compound & symmetry & system & method & remark & result \\
\hline
amorphous-phase InGaZnO₄ & - & Ga atom (bonded to 4 O; 3.95 Å from the defect) at an O vacancy with one H 2.7 Å away (charge -1; as H on metal; the missing O was bonded to 1 In and 2 Zn; the metals nearest to the vacant site are Zn at 1.2 Å, Zn at 1.8 Å, In at 2.3 Å, Ga at 2.9 Å and Ga at 2.9 Å) & r2SCAN & such values missed their lab check; a learned potential made the glass; metals trap two of the electrons, and in HSE06 such forms are almost never as stable as charge +1 & ⁷¹Ga quadrupole coupling constant (C_Q) 14.1 MHz; quadrupolar asymmetry parameter ηQ 0.47 \\
out-diffusion of oxygen at the (10-10) face of ruthenium & - & O areal density 1.4 nm⁻², from the energetically preferred site 2.15–4.3 Å below the surface to that in the top 2.15 Å & BEEF-vdW on rescaled rev-vdW-DF2 geometries & not checked against measurements; not the effective barrier, as the route passes a lower minimum that would trap the atom & saddle-point energy relative to the initial site, ZPE not included 1.37 eV \\
4H-SiC & P6₃mc & Ti-N pair (Ti_Si–Nᵢ), 4H polytype, charge +2, spin 1/2, on the quasi-cubic site of Si, about Cs symmetry, nucleus: Si with 1 N at 1.83 Å and 3 C at 1.83 to 1.88 Å, 1.83 Å from the atom with the most spin & HSE06 & the isotropic part lacks core polarization & smallest-magnitude principal value of the ²⁹Si hyperfine tensor 11.8 MHz; ²⁹Si principal hyperfine coupling constant (intermediate in magnitude) 11.9 MHz; largest-magnitude principal value of the ²⁹Si hyperfine tensor 12.4 MHz \\
Ge DB backed by three Ge atoms near the Ge(001)/GeO₂ interface & - & 1.5 Å into the Ge from interface 2, total charge 0, reaction: Ge• + NH3 → Ge-NH2 + H & HSE06 + transition-state theory with a kT/h prefactor & one path at one site in one model; the bonds that change differ from those named; the released atom ends up bonded, not free; an end point may not be fully relaxed; may include a change elsewhere in the stack; not checked against measurements & order of magnitude, log10(k/s⁻¹), of the forward rate with zero-point vibrational energy correction at 125 °C -2.7; order of magnitude, log10(k/s⁻¹), of the forward rate with zero-point vibrational energy correction at 400 °C 3.9; log10 kr (s⁻¹, ZPE-corrected, T = 125 °C) -0.4; log10 kr (s⁻¹, ZPE-corrected, T = 400 °C) 5.3 \\
TiN & Fm-3m & cleavage through a sheet of interstitial H in the (100) plane, 2.79 H per nm² or 1 per 4 primitive cells of the plane, neutral cell, cut between atomic planes 2.12 Å apart, with Ti and N outermost on both sides & r2SCAN & not checked against measurements & segregation energy per H atom from the bulk to the relaxed fracture surface (negative for an embrittler) -2.23 eV; relative change in relaxed W_sep vs. the pure crystal -33.7 %; ideal work of separation to form two relaxed surfaces 1.96 J m⁻² \\
MoSi₂ & I4/mmm & - & r2SCAN & - & bulk modulus from uniform scaling of the cell at fixed fractional coordinates 222 GPa \\
amorphous In-Zn oxide (In:Zn = 1:1) & - & O atom (bonded to 1 In and 3 Zn; to 1 In and 2 Zn without the defect; 3.17 Å from the defect) at an O vacancy (charge +2; the missing O was bonded to 1 In and 3 Zn; nearest metals In at 1.9 Å, Zn at 2.2 Å, Zn at 2.6 Å, Zn at 3.0 Å and Zn at 3.3 Å) & r2SCAN & not checked against measurements; a learned potential made the glass; includes a lasting rearrangement of the glass; without the cell's charged background, about 0.2 eV higher per unit of positive charge; with the core hole its sign may differ & O 1s XPS binding energy shift (initial-state approximation) referenced to the mean of all O sites in the defect-free film 0.44 eV; initial-state oxygen 1s core-electron binding energy minus that of the same atom without the defect 0.47 eV \\
amorphous ternary oxide containing indium and gallium in a mole ratio of 1 to 5 & - & Ga atom (bonded to 5 O; 3.65 Å from the defect) at an O vacancy with two H 3.9 and 4.1 Å away (charge 0; as two H on metals; the missing O was bonded to 3 Ga; the metals nearest to the vacant site are Ga at 2.1 Å, Ga at 2.1 Å, Ga at 2.8 Å, Ga at 2.9 Å and Ga at 2.9 Å) & r2SCAN & such values missed their lab check; a learned potential made the glass; includes a lasting rearrangement of the glass; the sign means little, as η is near 1 & ⁷¹Ga quadrupole coupling constant (C_Q) 10.8 MHz; quadrupolar asymmetry parameter ηQ 0.99 \\
OH-terminated α-cristobalite SiO₂(101), 4.9 single SiOH/nm² & - & reaction O-H* + SbCl3 → O-SbCl2* + HCl (first ligand exchange), surface cell area 1.63 nm² & transition-state theory on rev-vdW-DF2//r2SCAN+rVV10 & r2SCAN+rVV10 missed its lab check on barriers; the products lie above the transition state; this method's largest rise lies between other states & base-10 logarithm of the rate constant (s⁻¹) at 300 °C, with the adsorbed state as the initial state 7.2; base-10 logarithm of the rate constant (s⁻¹) at 400 °C, with the adsorbed state as the initial state 7.9 \\
interstitial O near the interface of orthorhombic HfO2(100) on amorphous SiO2 & - & 1.2 Å into the amorphous SiO2 from interface 1, bonded to 2 O at charge +2, bonded to 1 Hf + 1 Si at charge -2, Fermi level at the VBM of orthorhombic HfO2, against O2 molecules & r2SCAN & one site in one model; not converged with the cell's size; not checked against measurements & formation energy of the defect with charge q = -2 4.16 eV \\
Ta₄N₃ & I4/mmm & H in an interstitial position, most favorable position, H 6-fold coordinated by Ta & r2SCAN & - & minimum H-Ta distance 2.05 Å; distance from H to the nearest ideal Ta lattice site 1.98 Å \\
interstitial C at the Σ5 (310)[001] symmetric tilt grain boundary in bcc Mo & - & boundary decorated with one C atom per 0.31 nm², elongated along its normal at 0 K with the cross-section held fixed, bicrystal cell of 52 sites, smallest width 5.2 Å, interboundary distance 13 Å, strain computed from the undecorated bicrystal's length & r2SCAN & - & interatomic distance of the Mo-Mo pair the load elongates most, at 0% strain 2.79 Å; largest void radius r_void to the nearest atomic center at ε = 0% 2.3 Å \\
reaction Rh(C2H4)2(acac)* → Rh(C2H4)(acac)* + C2H4* on Rh(111) precovered with 10.2 Si per nm² & - & 1.57 nm² cell, acac: acetylacetonate & harmonic transition-state theory on r2SCAN+rVV10//rev-vdW-DF2 & the same calculation in rev-vdW-DF2 missed its lab check on clean surfaces' barriers; no saddle was found on the path; the slab's lower magnetic state isn't used; may be too fast, as any rise to the separated fragments isn't counted; further bonds break past the saddle & log10 of the reaction probability per gas-surface collision at 300 °C 0.0 \\
Ir-doped W(100) (one substitutional dopant, site 1.5 Å below the surface) & - & - & r2SCAN+rVV10 on rescaled rev-vdW-DF2 geometries & the same calculation in rev-vdW-DF2 missed its lab check on pure metals & energy to replace one tungsten atom with iridium using the elemental solids as reservoirs 0.43 eV; segregation energy relative to the equivalent site 4.6 Å below the surface (negative if this site is favored) -0.11 eV \\
homogeneous gas-phase protolytic reaction between SiH₂I₂ and CH₃CH(CH₃)OH producing SiH₂IOCH(CH₃)₂ and HI & - & - & PBE0-D3(BJ)//ωB97X-D3(BJ) & - & enthalpy of reaction at 298 K -19.8 kJ/mol \\
the reaction SiH3CH3* → CH3* + SiH3* on Co/Si-terminated CoSi(100) precovered with 1.9 (EtCp) per nm² & - & 1.56 nm² cell & r2SCAN+rVV10//rev-vdW-DF2 & the same calculation in rev-vdW-DF2 missed its lab check on clean surfaces' barriers; the slab's lower magnetic state isn't used & reverse reaction barrier with respect to separately adsorbed products 1.26 eV; transition-state energy relative to the gas-phase reactant -0.34 eV \\
Ga₃AlP₄ & P-43m & Ca-for-Ga substitution, chemically ordered alloy & r2SCAN & - & calcium Bader net charge at a total defect charge of 0 1.42 e; calcium Bader net charge at a total defect charge of -1 1.41 e \\
In-Ga-Zn oxide (amorphous, 2:3:1 metal atomic ratio) & - & In atom (bonded to 4 O; 3.52 Å from the defect) at interstitial H (charge +1; as a hydroxyl; nearest metals Ga at 2.4 Å, Ga at 2.7 Å, Ga at 2.7 Å, Ga at 3.4 Å and In at 3.5 Å) & r2SCAN & such values missed their lab check, which had only other elements; a learned potential made the glass & ¹¹⁵In quadrupole coupling C_Q (eQV_zz/h) 190 MHz; quadrupolar asymmetry parameter ηQ 0.62 \\
Ti₂CN & I4₁/amd & interstitial B (Bᵢ) diffusion & RPBE on rescaled r2SCAN geometries & not checked against measurements & activation energy for migration in the (001) plane neglecting zero-point energy 1.13 eV; energy barrier to diffusion parallel to the (001) plane with zero-point vibrational energy from r2SCAN 1.11 eV \\
Mg₃CdTe₄ & P-43m & Pb-for-Cd substitution, chemically ordered alloy & HSE06 & spin-orbit coupling matters here, and is left out; a charge may not be stable; the host's gap may be too narrow & charge-state transition level (+2/+1) referenced to the VBM 0.24 eV; charge-state transition level (+2/+1) under the CBM 2.51 eV \\
Al(CH₃)₃* on RuAl(100) (Al-terminated) with 14.9 F per nm² pre-adsorbed & - & 1.07 nm² surface supercell & RPBE//rev-vdW-DF2 & the same calculation in rev-vdW-DF2 missed its lab check on clean surfaces; the surface itself rearranges; it binds differently on the clean surface & shift in adsorption energy vs. the clean surface (positive if weaker) 0.53 eV \\
hexagonal La₂O₃ & - & Al-H pair (Al_La–Hᵢ), charge 0, spin 1/2, about C1 symmetry, nucleus: La with 7 O at 2.33 to 2.92 Å, 3.74 Å from the atom with the most spin & r2SCAN on HSE06 geometries & this charge is never the stable one; the cell is far too small for this state; the isotropic part lacks core polarization & A_iso(¹³⁹La) 52.7 MHz; ¹³⁹La dipolar hyperfine term A_dip (A∥ = A_iso + 2A_dip) 5.07 MHz \\
polar o-ZrO₂ co-doped on the cation sublattice with Y (12.5%) and W (6.25%) & - & no applied stress, one quasirandom Zr₂₆Y₄W₂O₆₄ supercell, single-domain homogeneous reversal, Pbcm-mediated, O crossing from one side of the cation planes to the other & PBEsol & the same calculation in r2SCAN+rVV10 missed its lab check; real films switch at far lower fields & intrinsic coercive field from the maximum slope of the switching path, forward 16.2 MV/cm; Ec (intrinsic, max. path slope, backward) 17.1 MV/cm \\
amorphous ternary oxide containing indium and gallium in a mole ratio of 1 to 1 & - & In atom (bonded to 6 O; 3.99 Å from the defect) at interstitial H (charge -1; as H on metal; nearest metals Ga at 1.7 Å, In at 1.9 Å, Ga at 2.9 Å, Ga at 3.0 Å and In at 3.5 Å) & r2SCAN & such values missed their lab check, which had only other elements; a learned potential made the glass; usually not the lowest form at this charge & ¹¹⁵In quadrupole coupling C_Q (eQV_zz/h) -131 MHz; quadrupolar asymmetry parameter ηQ 0.44 \\
gaseous BO(OH) & - & name: hydroxooxoboron & binary-encounter-Bethe (BEB) theory on G0W0 levels//ωB97X-D3(BJ) & not checked against measurements & total cross section for ionization by electron impact at 200 eV 4.24 Å²; total cross section for ionization by electron impact at 500 eV 2.66 Å²; total cross section for ionization by electron impact at 1000 eV 1.65 Å² \\
amorphous ternary oxide containing indium and zinc in a mole ratio of 2 to 1 & - & O atom (bonded to 3 In; 3.11 Å from the defect) at interstitial H (charge -1; as H on metal; nearest metals Zn at 1.6 Å, Zn at 2.2 Å, Zn at 2.7 Å, In at 2.8 Å and Zn at 3.0 Å) & LAK on r2SCAN geometries & such values missed their lab check; a learned potential made the glass; usually not the lowest form at this charge; includes a lasting rearrangement of the glass & NQCC C_Q for ¹⁷O 4.41 MHz \\
monoclinic ZrO2 & P21/c & Ga on Zr's site next to Ge on Zr's site, charge 0, spin 1/2, about C1 symmetry, nucleus: Ga with 4 O at 1.89 to 1.94 Å, part of the defect, 2.46 Å from the atom with the most spin & PBEsol on HSE06 geometries & a lower, rearranged state exists; the isotropic part lacks core polarization & A_iso(⁶⁹Ga) -55.7 MHz; ⁶⁹Ga anisotropic hyperfine parameter b (A∥ = a + 2b) -0.93 MHz \\
amorphous ternary oxide containing indium and zinc in a mole ratio of 1 to 3 & - & O atom (neighbours Zn at 1.99 Å (which has 4 O), In at 2.11 Å (6 O), Zn at 2.16 Å (5 O), In at 2.20 Å (6 O)), defect-free quenched model 5 in its rearranged, lower-energy state, convolved with a 1 eV broadening function, energy axis calibrated on the observed ZnO peak & r2SCAN with a full core hole & not checked against measurements; a learned potential made the glass & O K-edge XANES peak height (absolute cross section, peak 1 of 4) 1.06 Mb; absolute height of the 2nd of 4 peaks in the oxygen K-edge absorption spectrum 0.77 Mb; absolute height of the 3rd of 4 oxygen K-edge absorption peaks 0.94 Mb; cross section at the 4th of 4 maxima in the O K-edge XANES 0.39 Mb \\
surplus Zn atom in BPSG with three B and two P atoms per 14 Si atoms & - & q = +1, midgap Fermi level, mean over the most stable site in each supercell & r2SCAN+rVV10 on r2SCAN geometries & not checked against measurements; the glass is a bond-switching model & dissolution energy relative to bulk Zn 1.22 eV; solution energy relative to a free zinc atom -0.46 eV \\
baddeleyite-type HfO₂ & - & Tc-for-Hf substitution, charge -2, spin 1/2, about C1 symmetry, nucleus: Hf with 7 O at 2.03 to 2.27 Å, 3.13 Å from the atom with the most spin & PBEsol on HSE06 geometries & - & atomic spin population (Voronoi partitioning) 0.001 electrons \\
amorphous Ga-Zn oxide (Ga:Zn = 2:1) & - & O atom (bonded to 2 Ga and 1 Zn; 3.53 Å from the defect) at interstitial H (charge -1; as a hydroxyl; nearest metals Ga at 2.4 Å, Zn at 2.4 Å, Zn at 2.5 Å, Ga at 3.0 Å and Ga at 3.4 Å) & HSE06 on r2SCAN geometries & such values missed their lab check; a learned potential made the glass; metals trap two of the electrons; includes a lasting rearrangement of the glass & NQCC C_Q for ¹⁷O 6.29 MHz \\
alpha-Al₂O₃ & - & H-for-O substitution, q = -2, S = 1/2, H displaced into an interstitial-vacancy-like configuration & r2SCAN & - & interatomic distance from H to its 2nd nearest O among the neighbours of H and of its original site 2.18 Å; H–O bond-stretching force constant k (2nd closest O among the neighbours of H and of its original site) 3.3 eV/Å²; d(H–O) for the 3rd closest O neighboring H or its starting site 2.32 Å; H–O stretching force constant for the 3rd nearest O among the neighbors of H and of its initial site 1.9 eV/Å²; d(H–Al) for the 3rd closest Al neighboring H or its starting site 2.49 Å; H–Al stretching force constant for the 3rd nearest Al among the neighbors of H and of its initial site 0.1 eV/Å² \\